* M-phase (P21/c) ZrO2 (111) film with 6 layers of metal ions and vacuum on both sides, clean, 1 Si-for-Zr substitution per surface cell of 49 Å², dopants in the middle layers: r2SCAN+rVV10 (remark: not checked against measurements) solution energy with α-cristobalite consumed and monoclinic ZrO2 released 2.079 eV per Si, magnitude of the doping-induced change in the vacuum-level step 0.42 eV